{"compound": "Ga2Al3As3Sb2", "space_group": "Imm2", "system": "neutral antisite Al on the Ga sublattice (AlGa) (next to 4 As), 30-atom cell, from the pure elements", "method": "hybrid DFT (HSE06)", "remark": "doubtful: it includes the strain energy of another functional's geometry", "defect formation energy [eV]": -0.32}